Computed values

crystal & case & theory & remark & result \\
\hline
amorphous Ta2O5 with 4.7×10¹⁴ OH/cm² & reaction O-[C3H9Si]* + Hf(NMe2)4 → O-Hf(NMe2)3* + [C3H9Si]NMe2 (Hf(NMe2)4 = tetrakis(dimethylamido)hafnium) at a full inhibitor layer of (dimethylamino)trimethylsilane (bound by SiMe3(NMe2) + H* → SiC3H9* + C2H7N; 3.9 per nm²), less one molecule per cell,, 1.27 nm² cell, gas at 10 Pa & transition-state theory on optB88-vdW//r2SCAN+rVV10 & not checked against measurements; from a constrained structure, not a true saddle; one patch of a glass that a learned potential made; the slab has a lower form; with estimated vibrations & log10(r_net / s⁻¹) per site at 150 °C, competing reactions neglected -19.9; log10(r_net / s⁻¹) per site at 250 °C, competing reactions neglected -17.1; log10(r_net / s⁻¹) per site at 350 °C, competing reactions neglected -15.3 \\
non-polar orthorhombic (Pbcn) HfO2 with Zr on 25% of the cation sites, with the dopants filling adjacent cation planes in turn, normal to the polar phase's a axis & stress-free, Hf24Zr8O64 cell & r2SCAN & - & smallest pseudocubic lattice constant 4.924 Å; intermediate pseudocubic lattice parameter 5.226 Å; longest edge of the pseudocubic cell 5.739 Å \\